the reaction Ti(N(CH3)2)2Cl2* → Ti(N(CH3)2)Cl2* + N(CH3)2* on Al-terminated γ-TiAl(110) was studied in harmonic transition-state theory on r2SCAN+rVV10//rev-vdW-DF2 (remark: the same calculation in rev-vdW-DF2 missed its lab check on barriers; the slab's lower magnetic state isn't used), where its log10 of the forward rate constant in s⁻¹ (200 °C) equals 6.1, its log10 of the forward rate constant in s⁻¹ (300 °C) equals 7.4, its log10 of the forward rate constant in s⁻¹ (400 °C) equals 8.4, its log10 of the backward rate constant in s⁻¹ (300 °C, per site at unit coverages) equals 6.3 and its log10 of the reaction probability per collision from the gas (300 °C) equals 0.0. A C atom (in C12H27HfO3; bonded to 3 H and C; one of 9 alike) of the adsorbed product of the step O-H* + Hf(OtBu)4 → O-Hf(OtBu)3* + tBuOH on monoclinic HfO2(-111) hydroxylated to 2.3 bridged and 2.3 terminal OH groups/nm² (at a coverage of 0.76/nm²) was studied in r2SCAN on r2SCAN+rVV10 geometries (remark: the product may have lower forms), where its Bader charge of C (ground state) equals 0.04 e, its Bader charge of C (with the core hole, counting its charge) equals -1.08 e, its adsorbate's gain of Bader electrons with the core hole (which overstates the charge transfer) equals 0.12 and its range of the initial-state C 1s shifts over the like atoms (highest less lowest) equals 0.34 eV. the reaction H2* → 2 H* on Ru(0001) precovered with 1.3 cymene per nm² (1.59 nm² cell, cymene: p-cymene) was studied in harmonic transition-state theory on optB88-vdW//rev-vdW-DF2 (remark: the same calculation in rev-vdW-DF2 missed its lab check on clean surfaces' barriers), where its log10 of the backward rate constant in s⁻¹ (300 °C, per site at unit coverages) equals 7.0 and its log10 of the reaction probability per collision from the gas (300 °C, if the layer doesn't block it) equals 0.0. Within harmonic transition-state theory on r2SCAN+rVV10//rev-vdW-DF2, the reaction AlCl3* → AlCl2* + Cl* on Al/Sc-terminated Al3Sc(111) (remark: the same calculation in rev-vdW-DF2 missed its lab check on barriers) is found to have a log10 of the forward rate constant in s⁻¹ (200 °C) of 11.3, a log10 of the forward rate constant in s⁻¹ (300 °C) of 11.5, a log10 of the forward rate constant in s⁻¹ (400 °C) of 11.7, a log10 of the backward rate constant in s⁻¹ (300 °C, per site at unit coverages) of 9.2 and a log10 of the reaction probability per collision from the gas (300 °C) of 0.0. Within rev-vdW-DF2, adsorbed AlO on Mo(111) is found to have a net Bader charge on the adsorbate of -0.40 e, a work function change on adsorption (one adsorbate per 1.2 nm²) of 0.07 eV and a highest harmonic wavenumber of the adsorbate of 560 cm-1. the gas-phase dissociative electron attachment e⁻ + W(CO)4(PF3) → W(CO)3(PF3)⁻ + CO was studied in PBE0-D3(BJ)//ωB97X-D3(BJ) (remark: not checked against measurements), where its thermochemical threshold energy at 0 K equals -0.10 eV. Bis(ethylcyclopentadienyl)ruthenium adsorbed on a full inhibitor layer of acetic acid (bound by AcOH → C2H3O2* + ½ H2; 6.8 per nm²) on pristine Co(0001) (surface cell area 1.47 nm²) was studied in rev-vdW-DF2//r2SCAN+rVV10 (remark: not checked against measurements), where its molecular adsorption energy (negative if bound) equals -0.57 eV. Within transition-state theory on r2SCAN+rVV10, H2O adsorbed on a full inhibitor layer of butylphosphonic acid (bound by BuPO3H2 + OH* → PC4H10O3* + H2O; 3.4 per nm²) on amorphous SiO2 with 4.1 OH per nm² (1.45 nm² cell, gas at 10 Pa) (remark: this method missed its lab check on layers' densities and losses; one patch of a glass that a learned potential made; the slab has a lower form) is found to have a log10 of the equilibrium fractional coverage by the intact molecule, ignoring reactions (250 °C) of -3.9. An O atom (bonded to 1 Ga and 2 Zn at 1.83 to 2.02 Å) in underdense amorphous InGaZnO4 of density 4.75 g/cm³ (melt-quench model no. 6, without defects) was studied in r2SCAN with semicore states (remark: such values missed their lab check; a learned potential made the glass), where its quadrupole coupling C_Q of ¹⁷O equals 4.65 MHz. Within r2SCAN + Landauer transport, the cobalt-containing Σ = 7 (321)[-111] symmetrical tilt boundary in body-centred cubic W (substitutional solute on the W site, 1.06 atoms nm⁻²) (remark: this method missed its lab check on pure metals' clean boundaries; what a magnetic solute adds depends strongly on the functional; the functionals differ on the solute's moment; may not be converged) is found to have a specific resistance of one spin channel alone (spin up) of 2.61 fΩ m² and a specific resistance of one spin channel alone (spin down) of 2.35 fΩ m². Cl on C's site next to a vacancy of Si in 4H-SiC (P63mc) (4H polytype, charge +2, spin 3/2, on the hexagonal site of Si and the quasi-cubic site of C, about Cs symmetry, nucleus: C with 3 Si at 1.84 to 1.85 Å, with the most spin, mean of 3 alike) was studied in HSE06 hybrid DFT (remark: a state with opposed spins is lower; the ground state is unsure), where its principal ¹³C hyperfine value (smallest in size) equals 11.3 MHz, its principal ¹³C hyperfine value (middle in size) equals 11.5 MHz, its principal ¹³C hyperfine value (largest in size) equals 75.6 MHz and its core-polarization part of the isotropic ¹³C hyperfine coupling equals -24.6 MHz. Within r2SCAN+rVV10, the reaction Si-O + H2O → Si-OH + H-O of one molecule with one Si-O bond in amorphous SiOCN with 11% H (modelled as Si40O40N18C10H14) (at one 1.68 Å bond picked for a low transition state, with the attacked Si bonded to 2 O and 2 C, and the leaving O to 2 Si at an angle of 133° to the bond, at the transition state) (remark: the glass is a bond-switching model; the attacked bond doesn't fully break) is found to have a Bader charge of the attacked Si of 3.01 e, a Bader charge of the leaving O of -1.56 e, a Bader charge of the molecule's O of -1.42 e and a Bader charge of the transferred H of 0.65 e. An ordered monolayer of the phosphonic acid C18H39O3P (R-PO(OH)2 → RPO3H* + H*, R = octadecyl, H* on a surface anion) on bare wurtzite ZnO(10-10) was studied in r2SCAN+rVV10 on rev-vdW-DF2 geometries (remark: this kind of calculation missed its lab check; at one density or more, a proton has passed between the heads, so the equation gives their average form; at one density or more, protons moved, so the layer isn't quite the equation's product), where its packing density with the lowest energy per molecule (out of 2.39, 2.98 and 3.98) equals 2.98 molecules/nm². gas-phase YBr3 fragmenting into YBr2 and atomic bromine was studied in ωB97M-V//ωB97X-D3(BJ) (remark: not checked against measurements), where its bond dissociation energy at 0 K equals 4.62 eV. Within r2SCAN+rVV10, a W cluster of 5 atoms on the Si(111) surface, each top Si site bearing a single CH3 (lowest-energy isomer identified, without surface reaction) (remark: this method missed its lab check; rests on an intact structure that is metastable against reacting with the surface) is found to have a binding energy per atom against isolated adatoms (positive if bound) of 3.84 eV and an energy to split into adsorbed clusters of 3 and 2 atoms of 7.33 eV. Within PBE0-D3(BJ), the gas-phase reaction Te(NMe2)2 + H2O → Te(NMe2)(OH) + HNMe2 is found to have a magnitude of the transition state's imaginary frequency of 496 cm-1, a O-H distance in the transition state (breaking bond) of 1.368 Å, a Te-N distance in the transition state (breaking bond) of 2.183 Å, a N-H distance in the transition state (forming bond) of 1.150 Å and a Te-O distance in the transition state (forming bond) of 2.396 Å. Within r2SCAN meta-GGA, an O atom (bonded to 3 In and 1 Ga; 3.88 Å from the defect) at interstitial H (charge +1; as a hydroxyl; nearest metals Ga at 2.5 Å, In at 2.6 Å, In at 2.6 Å, Zn at 2.8 Å and In at 2.9 Å) in a-In–Ga–Zn–O with cation ratio In:Ga:Zn = 2:1:1 (remark: not checked against measurements; a learned potential made the glass; without the cell's charged background, about 0.2 eV higher per unit of positive charge; with the core hole its sign may differ) is found to have an initial-state O 1s binding-energy shift (relative to its element's mean in the defect-free film) of 0.67 eV and an initial-state O 1s binding-energy shift (relative to the same atom without the defect) of 0.15 eV. the reaction CH3NH* → CH3* + NH* on Co/Si-terminated CoSi2(110) was studied in rev-vdW-DF2, where its C-N distance in the transition state (breaking bond) equals 2.06 Å, its magnitude of the transition state's imaginary frequency (rigid slab) equals 530 cm-1, its net Bader charge on the adsorbate in the transition state equals -0.94 e and its zero-point correction to the forward barrier equals -0.14 eV. Interstitial H in Si2N2O (Cmc21) (charge +1, C1 symmetry, local vibrational mode: the only one, mainly a stretch of N-H) was studied in r2SCAN meta-GGA, where its isotope shift of the harmonic wavenumber (D in place of the defect's H) equals -880.2 cm-1, its harmonic H/D wavenumber ratio (D in place of the defect's H) equals 1.371 and its isotope shift of the harmonic wavenumber (¹⁵N in place of ¹⁴N at an N 1.04 Å from the defect's H) equals -6.8 cm-1. An O atom (bonded to 4 In; to 3 In without the defect; 2.47 Å from the defect) at an O vacancy (charge +2; the missing O was bonded to 2 In and 1 Ga; nearest metals In at 2.1 Å, In at 2.2 Å, Ga at 2.2 Å, In at 3.2 Å and In at 3.9 Å) in a-In–Ga–Zn–O with cation ratio In:Ga:Zn = 4:1:1 was studied in r2SCAN meta-GGA (remark: such values missed their lab check; a learned potential made the glass), where its quadrupole coupling C_Q of ¹⁷O equals 2.89 MHz and its field-gradient asymmetry η equals 0.64. Within PBEsol on HSE06 geometries, the (F(O)–V(Al)) defect complex in α-aluminum(III) oxide (R-3c) (charge -1, spin 1/2, about C1 symmetry, nucleus: Al with 6 O at 1.83 to 1.99 Å, 1.93 Å from the atom with the most spin) (remark: the isotropic part lacks core polarization) is found to have an isotropic ²⁷Al hyperfine coupling a of -17.0 MHz and an axial ²⁷Al hyperfine coupling b (A∥ = a + 2b) of 0.88 MHz. SiCl2F2* → SiClF2* + Cl* on the Si-terminated TaSi2(10-12) surface was studied in RPBE//rev-vdW-DF2 (remark: the reactant is unbound in this method, so this means little), where its activation barrier from the adsorbed reactant equals 0.93 eV. Within ωB97X-D3(BJ), the bimolecular gas-phase insertion step SiH2 + ZnCl2 → Zn(SiH2Cl)Cl is found to have a Zn-Cl distance (broken bond, in the product) of 3.57 Å, a Zn-Cl Mayer bond order (broken bond, in the product) of 0.04, a Zn-Si distance (new bond in the product) of 2.34 Å, a Zn-Si Mayer bond order (new bond in the product) of 0.94, a Si-Cl distance (new bond in the product) of 2.07 Å and a Si-Cl Mayer bond order (new bond in the product) of 1.10. Within rev-vdW-DF2, the reaction Rh(acac)(cod)* → Rh(cyclo[CH2CH2CHCHCH2CHCHCH])(acac)* + H* on Rh(111) precovered with 10.2 Si per nm² (1.57 nm² cell, acac: acetylacetonate, cod: 1,5-cyclooctadiene) (remark: this method missed its lab check on clean surfaces' barriers; a bond is so stretched that an adsorbate may be little more than its pieces; an adsorbed state may be short-lived; the barrier may be far too high, as the path may not begin at the reactant's lowest pose; the surface itself rearranges; only an estimate, as no saddle converged) is found to have an activation barrier from the adsorbed reactant of 1.33 eV.